| Formula | Theory | Remark | Result |
|---|---|---|---|
| amorphous SiO$_{2}$/HfO$_{2}$ stack with an oxide layer whose cations are 50% gallium and 50% germanium | r²SCAN | a learned potential made the glass | shift in threshold voltage 0.038 V; added thickness 2.40 Å; E$_{form}$ per cation w.r.t. crystalline oxide 0.356 eV |
| P2$_{1}$/m TiS$_{3}$(001)/Pm-3m BaSnO$_{3}$(110) interface | r2SCAN+rVV10 | - | interfacial work of separation 0.433 J/m^2; shortest interatomic distance across the interface 2.91 Å; interfacial dipole energy -0.243 eV |
| P2$_{1}$/m HfSe$_{3}$(001)/R-3m RbNdO$_{2}$(10-14) interface | r2SCAN+rVV10 | - | interfacial work of separation 0.400 J/m^2; shortest interatomic distance across the interface 3.41 Å; interfacial dipole energy 1.25 eV |
| Pnma LaYO$_{3}$(100) covered by I4mm Pb$_{2}$ZrTiO$_{6}$(100) [perovskite (110)] | r2SCAN+rVV10 with HSE06 band edges | - | VBO (Pb$_{2}$ZrTiO$_{6}$ relative to LaYO$_{3}$) 0.659 eV |
| Ga$_{0.125}$Al$_{0.875}$N/AlN, strained to AlN (0001) | HSE06 with spin–orbit coupling | this method failed a lab check: barrier for holes | VBO (Ga0.125Al0.875N relative to AlN) 0.0379 eV |
| Pm-3m RuAl(110)/P-6m2 WN(10-10) interface | r2SCAN+rVV10 | - | interfacial work of separation 2.92 J/m^2; shortest interatomic distance across the interface 1.98 Å; CPD -0.289 eV |
| P63mc ZnO(0001)A on P63/mmc MoSe2(0001) | r2SCAN+rVV10 | - | interfacial work of separation 0.566 J/m^2; shortest interatomic distance across the interface 2.73 Å; interfacial dipole energy 0.510 eV |
| Fm-3m Al(100)/P-3m1 BaMg$_{2}$P$_{2}$(10-11) interface, lattice match 3 | r2SCAN+rVV10 | - | shortest interatomic distance across the interface 2.40 Å; interfacial dipole energy 1.68 eV |
| P2$_{1}$/m HfTe$_{3}$(001)/Ia-3 Sc$_{2}$O$_{3}$(110) interface | r2SCAN+rVV10 | this method failed a lab check: work of separation | interfacial work of separation 0.440 J/m^2 |
| C2/m Ni$_{3}$Sn$_{4}$(20-1)/Fddd Ag$_{2}$SeO$_{4}$(111) interface | r2SCAN+rVV10 | - | shortest interatomic distance across the interface 2.10 Å; interfacial dipole energy -0.406 eV |
| Fm-3m BaS(100) covered by F-43m AlP(110) | r2SCAN+rVV10 with HSE06 band edges | - | VBO (AlP relative to BaS) 0.661 eV; CBO (AlP relative to BaS) -0.139 eV |
| Fm-3m ThN(100)/F-43m ZnSe(100) interface | r2SCAN+rVV10 | - | shortest interatomic distance across the interface 2.89 Å; interfacial dipole energy -1.36 eV |
| I4/mmm Y$_{2}$BiO$_{2}$(101)/Pnma Ca$_{2}$Ge(001) stack, lattice match 2 | r2SCAN+rVV10 with HSE06 band edges | this method failed a lab check: a barrier's change between two metals on one substrate | Schottky barrier height for electrons 0.824 eV; Schottky barrier height for holes -0.129 eV |
| In2Se3-tet/BiI$_{3}$ bilayer | r2SCAN+rVV10 with HSE06 band edges | - | CBO (In$_{2}$Se$_{3}$-tet relative to BiI$_{3}$) 0.648 eV |
| Fm-3m Pd(110)/P31c Si$_{3}$N$_{4}$(10-10) stack | r2SCAN+rVV10 with HSE06 band edges | this method failed a lab check: a barrier's change between two metals on one substrate | Schottky barrier height for electrons 4.46 eV; Schottky barrier height for holes 1.68 eV |
| P63/mmc Be(10-10) on P21/c LaVO4(001) | r2SCAN+rVV10 | this method failed a lab check: work of separation | interfacial work of separation 1.36 J/m^2 |
| P-4m2 CdZnTe$_{2}$(001) [zincblende (100)]/I-42m Cu$_{2}$HgSiTe$_{4}$(001) interface | r2SCAN+rVV10 | - | interfacial work of separation 0.842 J/m^2; shortest interatomic distance across the interface 2.55 Å; interfacial dipole energy 0.543 eV |
| Ca$_{0.9}$B$_{0.1}$O$_{1.05}$ gate dielectric on GaN | dielectric-dependent PBE0 | a learned potential made the glass | calculated band gap of the dielectric 5.20 eV |
| Pm-3m TmIn$_{3}$(110)/Fd-3m C(110) interface, lattice match 4 | r2SCAN+rVV10 | - | shortest interatomic distance across the interface 2.24 Å |
| I-42d CuGaSe$_{2}$(101) covered by F-43m TiCoSb(110) | r2SCAN+rVV10 with HSE06 band edges | - | VBO (TiCoSb relative to CuGaSe$_{2}$) 0.259 eV; CBO (TiCoSb relative to CuGaSe$_{2}$) 0.295 eV |
| Im-3m Nb(100)/P6$_{3}$/mmc InGaO$_{3}$(10-12) interface | r2SCAN+rVV10 | this method failed a lab check: work of separation | interfacial work of separation 3.33 J/m^2 |
| BN/MgAl$_{2}$S$_{4}$ bilayer | r2SCAN+rVV10 with HSE06 band edges | this method failed a lab check: barrier for holes | VBO (MgAl$_{2}$S$_{4}$ relative to BN) 0.742 eV |
| P4$_{1}$2$_{1}$2 SiO$_{2}$(101)/R-3m RbPrSe$_{2}$(0001) interface | r2SCAN+rVV10 | - | interfacial work of separation 0.678 J/m^2; shortest interatomic distance across the interface 2.82 Å; interfacial dipole energy 4.43 eV |
| Fm-3m Al(100)/I4/mmm Y$_{2}$BiO$_{2}$(103) interface, lattice match 3 | r2SCAN+rVV10 | - | interfacial work of separation 1.25 J/m^2; shortest interatomic distance across the interface 1.81 Å; CPD 0.925 eV |
| R-3m B$_{6}$P(10-11) covered by R-3m RbPrSe$_{2}$(10-14) | r2SCAN+rVV10 with HSE06 band edges | 4f levels left out | VBO (RbPrSe$_{2}$ relative to B$_{6}$P) 0.0531 eV; CBO (RbPrSe$_{2}$ relative to B$_{6}$P) -0.635 eV |
| Pn-3m Cu2O(111) on P-3m1 MgAl2C2(0001) | r2SCAN+rVV10 | - | interfacial work of separation 1.81 J/m^2; shortest interatomic distance across the interface 1.86 Å; interfacial dipole energy 0.772 eV |
| GaAs(001)–α-FeSi$_{2}$ interface | r²SCAN | - | specific interfacial energy 2.04 J/m^2 |
| Pm-3m SrTiO$_{3}$(110)/Pna2$_{1}$ MgSiN$_{2}$(100) interface | r2SCAN+rVV10 | - | interfacial work of separation 1.85 J/m^2; shortest interatomic distance across the interface 1.66 Å; interfacial dipole energy -0.556 eV |
| Fm-3m Au(111)/Fm-3m K$_{2}$SiF$_{6}$(111) interface | r2SCAN+rVV10 | this method failed a lab check: work of separation | interfacial work of separation 0.323 J/m^2 |
| F-43m AlSb(110)/I4$_{1}$/amd Mg$_{2}$NF(001) interface | r2SCAN+rVV10 | - | interfacial work of separation 0.946 J/m^2; shortest interatomic distance across the interface 1.92 Å; interfacial dipole energy 1.77 eV |
| NiSi on CdSe(10-10) | r2SCAN with HSE06 band edges | this method failed a lab check: a barrier's change between two contacts on one III–V crystal; this method failed a lab check: a barrier's change between two nitrides or other such compounds on Si or Ge | Schottky barrier height for electrons 0.119 eV; Schottky barrier height for holes 1.30 eV |
| Fd-3m PrPt$_{2}$(111)/P6$_{3}$/mmc Mo$_{2}$GaC(0001) interface | r2SCAN+rVV10 | - | interfacial work of separation 3.65 J/m^2; shortest interatomic distance across the interface 2.57 Å; CPD -0.532 eV |